Computed values

Task: estimate the RPA, on RPBE's structures result for the (201) surface of PdAg3 [Cmmm] (sites: 1).
Answer: adsorption energy of H in the RPA -0.15 eV

Task: estimate the r²SCAN result for Rh₄Ca₃Ge₁₃ [Pm-3n, #223].
Answer: density 6.67 g/cm³, energy above competing phases 89 meV/atom, cohesive energy 4.35 eV/atom and states at Fermi level 0.38 per eV per atom

Task: estimate the HSE result for La₅K₇H₂O₁₀ [R-3m, #166].
Answer: calculated least direct gap 4.66 eV and calculated band gap with spin-orbit coupling 4.66 eV

Task: estimate the r2SCAN+rVV10 result for YB₃O₆ (yttrium metaborate) [P2₁/c, #14].
Answer: formation energy -3.0 eV per atom